DFT results

InAl₅SbAs₅ in P3m1 by r²SCAN -> calculated E_g (direct) 1.002 eV
Sn₂GePb in P6̄m2 by r²SCAN -> mean atomic volume 33.5 Å^3/atom
Ti₄B₃C in Pm3̄m by GGA-PBEsol -> heat of formation -0.46 eV/atom
Mg₂Cd₂S₃Se in R3m by GGA-PBEsol -> heat of formation -0.97 eV/atom
Ga₈TeSe₄S₃ in P3m1 by r2SCAN+D3(BJ) -> mean atomic volume 24.0 Å^3/atom
Cu₂MnGa in Fm3̄m by r²SCAN -> mean atomic volume 13.0 Å^3/atom
Hg₃CdS₂Se₂ in Cmm2 by GGA-PBEsol -> reflectance at 589 nm 31.65 %, n at 589 nm 3.276, n at 193 nm 2.138, k at 193 nm 1.475
P2-type sodium cobalt oxide by LDA+U -> mean atomic volume 9.0 Å^3/atom